V4CuLi3O12 (space group C2), (110) surface plane; r²SCAN; E_surf: 0.35 J m-2
ε-Ti2N; the RPA on formation and cohesion (on r²SCAN's orbitals); RPA atomization energy per atom: 5.97 eV atom⁻¹
AlHf2Si2 (space group Immm); r²SCAN; formation energy: -0.67 eV atom⁻¹
CsNa3P4O12·4H2O (space group Imm2); r²SCAN+rVV10; bulk modulus: 34 GPa
ZnCu2SiTe2Se2 (space group C2); r²SCAN+rVV10; ρ: 5.62 g cm⁻³; ΔE vs. competing phases: 35 meV atom⁻¹; cohesive energy per atom: 3.47 eV atom⁻¹
berlinite (AlPO4); the RPA on formation and cohesion (on r²SCAN's orbitals); ACFDT-RPA formation energy: -2.87 eV atom⁻¹; RPA atomization energy per atom: 5.60 eV atom⁻¹; vs experiment: formation enthalpy -1733.9 kJ/mol (berlinite, single crystal, 298 K)
PtTi3N2 (space group P63/mmc); r²SCAN; magnetization M: 0.00 μB per atom
Al5CoMn (space group Cmcm); PBEsol; elastic shear modulus: 83 GPa; modulus of elasticity: 205 GPa